Relaxed structures from a DFT study of randomly placed V atoms on Ir sites in Ir (Fm-3m); 12.0 per 100 lattice sites

They can include metastable forms, forms that only their symmetry keeps from distorting, and reference structures, such as a clean host or a free molecule. Many lattices were held, and may come from another functional. Learned potentials proposed many of the starting structures, and made any amorphous part.

A periodic cell (183 Ir and 25 V atoms), relaxed in PBEsol with the lattice free:
208
Lattice="3.8203 -9.5527 9.541 3.816 -7.643 -11.4481 13.3529 5.7271 0.0026" pbc="T T T"
Ir 9.602 -3.804 -9.555
Ir 13.292 -3.799 -9.563
Ir 15.223 -1.945 -9.611
Ir 5.728 -7.628 -9.528
V 7.659 -5.77 -9.546
Ir 11.446 -5.683 -9.545
Ir 17.133 -3.82 -9.538
V 5.733 -9.544 -7.705
Ir 5.747 -5.729 -7.658
Ir 9.559 -5.71 -7.659
Ir 7.621 -3.856 -7.653
Ir 13.296 -1.941 -7.667
Ir 9.516 -9.548 -7.622
Ir 3.852 -7.658 -7.616
Ir 7.581 -7.667 -7.61
Ir 11.438 -7.652 -7.65
Ir 13.332 -5.699 -7.634
Ir 17.223 -5.715 -7.608
V 11.439 -3.88 -7.615
Ir 15.278 -3.825 -7.604
Ir 15.257 0.038 -7.616
Ir 9.583 -3.818 -5.756
Ir 13.367 -3.834 -5.754
Ir 17.231 -3.822 -5.755
V 5.732 -11.488 -5.689
Ir 9.528 -11.469 -5.714
Ir 7.534 -9.564 -5.735
Ir 11.44 -9.543 -5.741
V 5.719 -7.672 -5.716
Ir 9.529 -7.643 -5.73
Ir 13.348 -7.631 -5.722
Ir 17.182 -7.607 -5.705
Ir 7.587 -5.752 -5.723
Ir 3.84 -5.736 -5.709
Ir 11.439 -5.726 -5.743
Ir 15.263 -5.749 -5.729
Ir 5.724 -3.855 -5.718
Ir 7.65 -1.894 -5.695
Ir 11.433 -1.921 -5.729
Ir 15.272 -1.885 -5.731
Ir 13.377 0.012 -5.743
Ir 9.549 -13.38 -3.794
Ir 7.62 -11.45 -3.812
Ir 11.45 -11.453 -3.826
Ir 15.29 -11.498 -3.839
Ir 13.371 -9.562 -3.817
Ir 17.182 -9.571 -3.803
Ir 5.719 -9.542 -3.839
Ir 9.517 -9.549 -3.801
Ir 11.446 -7.652 -3.788
Ir 3.867 -7.615 -3.83
Ir 7.612 -7.636 -3.841
Ir 15.27 -7.616 -3.813
Ir 19.076 -7.646 -3.816
V 5.728 -5.735 -3.831
Ir 9.525 -5.708 -3.807
Ir 13.367 -5.731 -3.793
Ir 17.183 -5.734 -3.813
Ir 3.868 -3.831 -3.82
Ir 7.596 -3.815 -3.765
Ir 11.416 -3.806 -3.8
Ir 15.271 -3.845 -3.777
Ir 5.751 -1.918 -3.783
Ir 13.354 -1.918 -3.834
Ir 7.669 -0.012 -3.821
Ir 11.41 -0.019 -3.81
Ir 15.271 0.014 -3.836
Ir 13.387 1.896 -3.836
Ir 9.514 -1.913 -3.748
Ir 9.552 -15.249 -1.85
Ir 7.629 -13.379 -1.892
V 15.276 -13.419 -1.938
Ir 9.564 -11.465 -1.892
Ir 13.397 -11.477 -1.875
Ir 17.132 -11.489 -1.912
Ir 20.943 -11.457 -1.899
Ir 5.75 -11.433 -1.896
V 7.647 -9.559 -1.9
Ir 11.426 -9.558 -1.896
Ir 15.272 -9.553 -1.87
V 19.072 -9.582 -1.879
Ir 9.525 -7.677 -1.901
Ir 5.723 -7.637 -1.913
Ir 13.392 -7.647 -1.905
Ir 17.166 -7.648 -1.903
Ir 3.856 -5.714 -1.93
Ir 7.593 -5.709 -1.926
Ir 11.433 -5.703 -1.911
V 15.235 -5.729 -1.908
V 9.56 -3.875 -1.94
Ir 13.379 -3.853 -1.91
Ir 1.91 -3.829 -1.904
V 5.712 -3.843 -1.907
Ir 17.16 -3.823 -1.9
Ir 3.837 -1.947 -1.919
V 7.566 -1.866 -1.928
Ir 11.334 -1.897 -1.879
Ir 15.267 -1.941 -1.874
Ir 5.733 0.003 -1.912
V 9.575 0.031 -1.947
Ir 13.374 0.005 -1.901
Ir 11.425 1.904 -1.901
Ir 13.343 3.84 -1.901
Ir 11.429 -13.421 -1.831
Ir 7.718 -3.746 -0.12
Ir 5.776 -1.954 -0.063
Ir 7.698 -0.09 -0.084
Ir 7.63 -15.282 -0.005
V 9.536 -13.32 0.007
Ir 7.654 -11.487 -0.016
Ir 11.455 -11.489 0.006
V 15.273 -11.385 -0.001
Ir 9.499 -9.565 -0.011
Ir 13.384 -9.567 0.017
Ir 17.195 -9.569 -0.015
Ir 5.704 -9.527 -0.018
Ir 7.621 -7.655 -0.023
Ir 19.097 -7.655 -0.024
V 3.828 -7.623 0.032
Ir 11.443 -7.632 0.014
Ir 15.247 -7.623 -0.02
Ir 5.714 -5.741 -0.024
Ir 9.539 -5.717 -0.011
Ir 13.372 -5.743 -0.02
Ir 17.158 -5.745 -0.012
Ir 3.841 -3.819 -0.013
Ir 11.418 -3.804 -0.014
Ir 15.269 -3.824 0.012
Ir 1.927 -1.912 -0.006
Ir 13.346 -1.915 0
Ir 15.283 -0.054 -0.01
Ir 3.819 0.019 0.024
Ir 11.414 -0.026 -0.018
Ir 5.723 1.933 -0.005
Ir 9.539 1.921 0.004
Ir 13.331 1.952 0.007
V 11.436 3.817 0.008
V 9.587 -1.919 0.101
Ir 7.635 -13.39 1.932
Ir 5.735 -11.466 1.945
Ir 9.552 -11.495 1.883
Ir 13.387 -11.49 1.901
Ir 7.646 -9.557 1.904
Ir 15.249 -9.588 1.941
Ir 5.688 -7.653 1.882
Ir 9.543 -7.659 1.931
Ir 13.369 -7.675 1.936
Ir 17.198 -7.643 1.921
Ir 3.818 -5.729 1.876
Ir 7.631 -5.728 1.906
Ir 11.424 -5.731 1.939
Ir 15.278 -5.749 1.91
Ir 1.897 -3.795 1.945
Ir 5.726 -3.812 1.894
Ir 9.538 -3.796 1.873
Ir 13.348 -3.836 1.922
Ir 17.168 -3.807 1.89
Ir 3.787 -1.909 1.943
Ir 7.657 -1.914 1.853
Ir 11.447 -1.904 1.884
Ir 15.284 -1.913 1.898
Ir 5.698 0.031 1.901
Ir 9.538 -0.005 1.874
Ir 13.368 0.02 1.907
Ir 11.433 1.927 1.887
Ir 11.485 -9.563 1.952
Ir 7.604 -11.487 3.813
Ir 5.701 -9.565 3.823
V 13.369 -9.559 3.807
Ir 9.547 -9.512 3.843
Ir 3.821 -7.653 3.841
Ir 15.237 -7.653 3.847
Ir 7.653 -7.645 3.846
V 19.061 -7.647 3.792
Ir 5.736 -5.742 3.807
Ir 17.184 -5.746 3.844
Ir 7.633 -3.832 3.798
Ir 9.538 -1.916 3.81
Ir 11.463 -0.042 3.825
Ir 15.263 0.01 3.84
Ir 11.45 -7.623 3.851
Ir 9.572 -5.769 3.895
Ir 13.34 -5.705 3.86
Ir 3.763 -3.784 3.857
Ir 11.47 -3.85 3.867
Ir 15.251 -3.811 3.854
Ir 13.366 -1.934 3.878
Ir 5.707 -11.461 5.717
Ir 7.65 -9.538 5.735
Ir 5.722 -7.682 5.726
V 9.491 -7.661 5.716
Ir 13.335 -7.691 5.734
Ir 3.819 -5.71 5.724
Ir 7.658 -5.736 5.727
Ir 15.276 -5.709 5.718
Ir 9.566 -3.852 5.729
V 13.4 -3.795 5.738
V 17.162 -3.825 5.732
Ir 11.458 -1.957 5.713
Ir 15.268 -1.953 5.74
V 11.433 -5.74 5.76
Ir 5.69 -9.543 7.632
Ir 3.802 -7.651 7.632
Ir 7.642 -7.627 7.628
Ir 11.447 -7.638 7.613
Ir 9.58 -5.745 7.601
Ir 15.271 -3.834 7.617
Ir 13.352 -5.738 7.655

A periodic cell (183 Ir and 25 V atoms), relaxed in PBEsol with the lattice free:
208
Lattice="3.8168 -7.6411 -11.4538 -11.4583 3.8194 -7.6379 7.6356 11.4573 -3.8144" pbc="T T T"
Ir -0.035 5.804 -21.053
Ir -1.918 3.827 -21
Ir -5.742 -1.967 -19.103
Ir -3.828 0.007 -19.088
Ir -1.906 1.901 -19.078
Ir -3.829 3.82 -19.117
Ir -0.002 3.793 -19.06
Ir -1.894 5.732 -19.107
Ir 1.926 5.73 -19.071
Ir -0.022 7.638 -19.099
Ir -5.733 -3.826 -17.226
Ir -7.667 -1.975 -17.198
Ir -3.852 -1.927 -17.232
Ir -5.73 -0.003 -17.189
Ir -1.881 0.008 -17.177
Ir -3.808 1.905 -17.161
V -0.069 1.914 -17.247
Ir 3.758 1.898 -17.157
Ir -1.872 3.795 -17.155
Ir 5.69 3.869 -17.175
Ir 0.011 5.699 -17.161
V 3.814 5.724 -17.184
Ir -3.841 5.752 -17.178
Ir -1.918 7.64 -17.192
Ir 1.95 7.599 -17.162
Ir -0.019 9.556 -17.173
Ir 1.826 3.731 -17.112
Ir 0.083 0.064 -15.351
Ir -5.727 -1.923 -15.271
Ir -1.887 -1.9 -15.261
Ir 1.896 -1.907 -15.254
Ir -7.63 -0.004 -15.288
Ir -3.802 -0.015 -15.26
Ir 3.787 0.018 -15.271
Ir -5.752 1.93 -15.263
Ir -1.858 1.928 -15.305
Ir 5.723 1.896 -15.29
Ir -3.815 3.82 -15.266
Ir 3.794 3.816 -15.282
Ir 7.652 3.822 -15.257
Ir -5.745 5.702 -15.263
Ir -1.889 5.707 -15.268
Ir 1.912 5.723 -15.285
Ir 5.715 5.74 -15.274
Ir 3.813 7.636 -15.268
Ir -3.823 7.674 -15.27
Ir -1.932 9.569 -15.271
Ir -3.797 -3.834 -15.246
Ir -0.008 -3.804 -15.248
V 1.951 1.924 -15.189
V -0.046 3.884 -15.227
Ir 0.038 7.613 -15.246
Ir 1.918 9.518 -15.245
Ir -0.012 -5.747 -13.354
Ir -1.904 -3.826 -13.372
Ir 1.894 -3.789 -13.37
Ir -3.809 -1.918 -13.375
V 0.01 -1.899 -13.359
V 3.807 -1.915 -13.364
Ir -5.735 0 -13.369
Ir -1.87 -0.006 -13.36
Ir 1.905 -0.017 -13.373
Ir -7.66 1.928 -13.391
Ir -3.833 1.918 -13.36
Ir 0.045 1.914 -13.44
Ir 7.652 1.941 -13.368
Ir -5.754 3.817 -13.374
Ir -1.895 3.793 -13.366
Ir 1.899 3.793 -13.393
Ir 3.82 5.735 -13.364
Ir -3.827 5.752 -13.39
Ir -1.903 7.637 -13.37
Ir -5.743 7.652 -13.371
Ir 0.006 9.519 -13.369
Ir -3.835 9.599 -13.38
Ir -1.943 11.478 -13.374
Ir 5.675 -0.036 -13.336
Ir 3.781 1.903 -13.341
Ir 5.726 3.834 -13.337
V 9.513 3.815 -13.333
Ir 0.016 5.733 -13.348
Ir 7.626 5.739 -13.306
Ir 5.733 7.627 -13.306
V 1.915 7.65 -13.331
Ir 3.782 9.502 -13.336
Ir -0.022 -3.786 -11.467
Ir 3.81 -3.814 -11.499
Ir -1.898 -1.901 -11.475
Ir 1.903 -1.92 -11.488
Ir 5.708 -1.926 -11.46
Ir 0.017 0.048 -11.468
Ir 3.792 0.002 -11.459
Ir -9.571 1.896 -11.455
V 1.933 1.896 -11.502
Ir -7.655 3.845 -11.469
Ir 3.819 3.841 -11.454
Ir 7.644 3.826 -11.474
Ir -5.739 5.725 -11.46
V 5.7 5.699 -11.455
Ir 9.527 5.734 -11.468
Ir 3.772 7.627 -11.455
Ir 1.893 9.516 -11.465
Ir -5.725 9.588 -11.479
Ir -3.864 11.471 -11.482
Ir 1.924 -5.767 -11.425
Ir -7.628 -0.02 -11.434
Ir -3.805 0.011 -11.441
Ir -5.706 1.903 -11.431
Ir -1.917 1.91 -11.4
Ir 5.736 1.91 -11.435
Ir -3.812 3.8 -11.415
Ir 0.031 3.775 -11.436
Ir -1.883 5.722 -11.438
Ir 1.891 5.754 -11.39
Ir -3.814 7.622 -11.441
Ir 0.032 7.63 -11.389
V 7.658 7.678 -11.44
Ir -1.91 9.561 -11.446
Ir 0.029 11.441 -11.445
Ir -1.911 13.379 -11.444
Ir -5.695 0.034 -9.557
Ir 1.897 0.029 -9.569
V -0.037 1.879 -9.551
Ir 5.71 3.833 -9.561
Ir -3.823 5.739 -9.557
V -0.024 5.702 -9.579
Ir 7.609 5.764 -9.588
V 1.939 7.662 -9.558
Ir -0.009 13.389 -9.552
Ir 1.886 -3.817 -9.538
Ir -0.005 -1.927 -9.511
Ir 3.83 -1.893 -9.514
Ir -1.9 0.033 -9.542
Ir 5.701 0.001 -9.524
Ir -7.647 1.936 -9.538
V -3.795 1.889 -9.547
Ir 3.795 1.898 -9.533
Ir -9.553 3.815 -9.524
Ir -5.728 3.814 -9.536
Ir -1.839 3.81 -9.541
Ir 1.846 3.781 -9.526
Ir -7.654 5.703 -9.54
Ir 3.827 5.75 -9.541
Ir -5.746 7.617 -9.542
Ir -1.906 7.622 -9.529
Ir 5.743 7.64 -9.525
Ir 9.495 7.646 -9.542
Ir 0.021 9.512 -9.547
Ir 3.811 9.528 -9.525
Ir -3.827 9.565 -9.541
Ir -1.895 11.472 -9.532
Ir 1.924 11.492 -9.52
Ir -0.005 0.032 -7.665
Ir -1.912 1.932 -7.686
V -11.422 3.804 -7.654
Ir 3.791 3.815 -7.652
Ir 1.839 5.711 -7.684
Ir 0.019 7.615 -7.669
V 7.684 7.613 -7.695
Ir 1.916 9.53 -7.655
V 5.68 9.594 -7.661
Ir 3.822 11.46 -7.651
Ir -1.898 -1.914 -7.621
Ir 1.913 -1.925 -7.644
Ir -3.819 0.03 -7.627
V 3.839 -0.001 -7.633
Ir -5.698 1.901 -7.641
Ir 1.874 1.919 -7.649
V -7.653 3.823 -7.627
Ir -3.814 3.774 -7.646
V -0.007 3.822 -7.562
Ir -5.736 5.702 -7.62
Ir -1.879 5.7 -7.645
Ir 5.747 5.786 -7.616
Ir -3.786 7.662 -7.582
Ir 3.866 7.671 -7.619
Ir -1.93 9.512 -7.566
Ir -0.018 11.448 -7.589
Ir -5.736 3.8 -5.751
Ir 0.01 5.728 -5.752
V -1.875 7.579 -5.764
Ir 7.575 9.481 -5.793
Ir -0.015 -1.949 -5.681
Ir -1.9 0.012 -5.718
Ir 1.909 0.009 -5.721
V -3.822 1.905 -5.747
Ir 0.014 1.914 -5.722
Ir 3.811 1.901 -5.716
Ir -1.924 3.813 -5.743
Ir 1.901 3.769 -5.707
Ir 3.848 5.736 -5.745
Ir -3.808 5.759 -5.726
Ir 1.91 7.633 -5.737
V 5.684 7.616 -5.67
Ir 3.865 9.527 -5.728
Ir 5.737 11.442 -5.727
Ir -0.024 -0.008 -3.796
Ir -5.741 1.916 -3.831
Ir -1.93 1.909 -3.838
V 1.902 1.916 -3.842
Ir 0.003 3.824 -3.819
Ir 3.799 3.811 -3.803
Ir 1.888 5.72 -3.806
Ir 3.813 7.637 -3.844
Ir 5.742 9.594 -3.815
Ir 0.025 1.887 -1.9
Ir 1.89 3.804 -1.925
Ir 3.798 5.723 -1.927

A periodic cell (183 Ir and 25 V atoms), relaxed in PBEsol with the lattice free:
208
Lattice="0.0009 11.4551 -7.6323 -0.0021 -7.6395 -11.4526 -15.2799 -0.002 -0.0014" pbc="T T T"
Ir -3.797 3.806 -19.074
Ir -11.459 1.909 -17.208
Ir -7.626 1.873 -17.186
Ir -3.834 1.915 -17.21
Ir -9.571 3.836 -17.195
Ir -5.721 3.815 -17.188
Ir -1.853 3.815 -17.227
Ir -13.421 3.851 -17.233
V -15.279 1.851 -17.142
Ir -13.349 -1.907 -15.265
Ir -9.541 -1.902 -15.253
Ir -5.737 -1.906 -15.25
Ir -1.924 -1.895 -15.278
Ir -15.271 0.021 -15.288
Ir -11.443 -0.02 -15.277
Ir -7.664 0.007 -15.277
Ir -3.824 -0.007 -15.273
Ir -13.378 1.919 -15.269
Ir -9.561 1.898 -15.268
Ir -1.892 1.913 -15.288
Ir -15.275 3.814 -15.312
Ir -11.452 3.825 -15.286
Ir -3.83 3.809 -15.275
Ir -13.348 5.727 -15.316
Ir -9.511 5.732 -15.267
Ir -1.921 5.706 -15.273
Ir -5.745 1.907 -15.245
Ir -7.653 3.799 -15.218
Ir -5.811 5.76 -15.228
V -11.462 -1.868 -13.399
Ir -13.356 -0.022 -13.366
Ir -9.549 -0.003 -13.364
Ir -5.748 0.011 -13.352
Ir -11.452 1.887 -13.354
V -7.631 1.927 -13.36
Ir -3.815 1.89 -13.362
Ir -0.017 1.924 -13.363
Ir -13.354 3.814 -13.37
Ir -5.768 3.807 -13.362
Ir -1.92 3.814 -13.369
V -7.605 5.704 -13.358
Ir -3.809 5.721 -13.369
Ir -9.512 7.616 -13.37
Ir -13.344 -3.817 -13.348
Ir -9.587 -3.812 -13.339
Ir -5.751 -3.82 -13.345
Ir -1.897 -3.828 -13.335
Ir -7.659 -1.951 -13.343
Ir -3.789 -1.913 -13.332
Ir -0.003 -1.928 -13.329
Ir -1.913 -0.021 -13.344
Ir -9.53 3.867 -13.329
Ir -11.454 5.729 -13.339
Ir 0 5.734 -13.349
V -13.417 -5.744 -11.51
Ir -5.757 -5.727 -11.453
Ir -15.276 -3.837 -11.458
V -11.414 -3.791 -11.472
Ir -3.764 -3.831 -11.477
Ir -13.3 -1.924 -11.481
Ir -9.578 -1.928 -11.458
Ir -5.766 -1.92 -11.455
Ir -11.467 -0.012 -11.463
Ir -0.017 -0.029 -11.462
Ir -7.63 0.056 -11.461
Ir -13.363 1.894 -11.453
Ir -9.508 1.917 -11.453
Ir -1.899 1.905 -11.451
Ir -11.431 3.831 -11.453
Ir -7.639 3.828 -11.476
Ir -3.852 3.804 -11.455
Ir -5.757 5.723 -11.502
Ir -1.921 5.732 -11.451
Ir -15.265 7.635 -11.469
Ir -11.396 7.629 -11.451
Ir -7.679 7.643 -11.478
Ir -11.508 -7.589 -11.426
Ir -9.591 -5.676 -11.438
V -1.934 -5.67 -11.448
V -7.647 -3.807 -11.42
V -1.926 -1.91 -11.443
Ir -3.806 -0.007 -11.445
Ir -5.774 1.914 -11.446
Ir -15.274 3.814 -11.442
Ir -13.376 5.712 -11.444
V -9.591 5.743 -11.421
Ir -3.835 7.616 -11.443
Ir -15.266 -5.75 -9.635
Ir -7.66 -5.68 -9.578
Ir -3.806 -5.726 -9.573
Ir -13.285 -3.905 -9.636
Ir -9.569 -3.817 -9.554
Ir -1.911 -3.825 -9.589
Ir -11.474 -1.952 -9.582
Ir -3.799 -1.922 -9.577
Ir -0.023 -1.914 -9.558
Ir -1.915 -0.027 -9.552
V -7.674 1.889 -9.566
Ir -9.536 3.805 -9.562
Ir -9.544 7.631 -9.571
Ir -5.741 7.652 -9.553
Ir -11.433 9.546 -9.568
Ir -7.67 9.57 -9.569
V -11.427 -5.767 -9.479
Ir -5.755 -3.825 -9.546
Ir -7.634 -1.952 -9.524
Ir -13.364 -0.012 -9.534
Ir -9.528 0.006 -9.534
Ir -5.76 0.038 -9.521
Ir -11.464 1.921 -9.508
Ir -3.832 1.904 -9.508
Ir -0.001 1.925 -9.511
Ir -13.384 3.842 -9.474
Ir -5.751 3.774 -9.522
Ir -1.892 3.817 -9.525
Ir -15.249 5.699 -9.495
Ir -11.468 5.733 -9.545
Ir -7.665 5.722 -9.543
Ir -3.8 5.727 -9.526
Ir -13.376 7.623 -9.526
Ir -1.913 7.636 -9.534
Ir -15.278 9.58 -9.537
Ir -3.842 9.55 -9.534
V -7.635 -3.823 -7.744
Ir -0.003 -3.831 -7.661
Ir -3.861 0.002 -7.656
Ir -7.624 3.799 -7.661
V -0.012 11.412 -7.681
Ir -11.448 -3.833 -7.644
Ir -3.827 -3.818 -7.634
Ir -13.36 -1.919 -7.639
Ir -9.511 -1.938 -7.609
Ir -5.806 -1.926 -7.597
Ir -1.905 -1.909 -7.633
Ir -15.278 -0.004 -7.626
Ir -11.439 -0.001 -7.621
Ir -7.626 0.04 -7.61
Ir -13.389 1.92 -7.631
Ir -9.501 1.897 -7.648
V -5.684 1.909 -7.616
Ir -1.901 1.938 -7.625
Ir -11.474 3.839 -7.624
Ir -3.838 3.8 -7.63
V -0.046 3.799 -7.642
Ir -9.573 5.741 -7.602
Ir -5.727 5.724 -7.632
Ir -1.868 5.709 -7.624
V -13.341 5.754 -7.631
Ir -15.272 7.618 -7.609
Ir -11.458 7.618 -7.623
Ir -7.645 7.638 -7.63
Ir -3.856 7.661 -7.642
Ir -9.53 9.542 -7.6
V -5.711 9.541 -7.63
Ir -13.435 9.567 -7.589
Ir -1.871 9.583 -7.619
Ir -7.611 11.406 -7.649
V -7.625 -1.951 -5.774
Ir -15.249 5.694 -5.793
Ir -13.346 -3.816 -5.735
Ir -5.839 -3.816 -5.742
Ir -1.931 -3.818 -5.738
Ir -15.279 -1.903 -5.719
Ir -11.424 -1.891 -5.692
Ir -3.829 -1.904 -5.733
Ir -13.381 0.021 -5.666
Ir -5.748 -0.015 -5.715
Ir -1.903 0.002 -5.708
Ir -15.261 1.9 -5.685
Ir -11.479 1.903 -5.681
Ir -7.666 1.885 -5.687
Ir -3.842 1.91 -5.742
Ir -13.375 3.815 -5.743
Ir -9.562 3.798 -5.708
Ir -5.729 3.783 -5.741
Ir -1.886 3.807 -5.717
Ir -11.452 5.728 -5.719
Ir -7.656 5.746 -5.732
Ir -3.84 5.721 -5.732
Ir -13.365 7.639 -5.733
V -9.556 7.659 -5.732
Ir -5.729 7.664 -5.744
Ir -1.89 7.66 -5.726
Ir -9.463 -0.068 -5.627
Ir -13.409 -1.888 -3.823
V -9.617 -1.95 -3.763
Ir -5.787 -1.884 -3.828
Ir -1.885 -1.893 -3.824
V -0.015 -0.053 -3.8
Ir -11.425 0.012 -3.825
V -7.585 0.026 -3.787
Ir -3.836 0 -3.822
V -13.317 1.935 -3.802
V -9.602 1.917 -3.803
Ir -5.765 1.895 -3.825
Ir -1.882 1.869 -3.813
Ir -15.253 3.81 -3.831
Ir -11.458 3.773 -3.8
Ir -7.662 3.805 -3.824
Ir -3.814 3.835 -3.804
Ir -9.537 0.036 -1.98
Ir -13.383 0.011 -1.909
Ir -5.728 -0.007 -1.905
Ir -1.876 0.025 -1.883
Ir -15.266 1.89 -1.884
Ir -11.484 1.919 -1.897
Ir -7.651 1.895 -1.947
Ir -3.795 1.901 -1.897
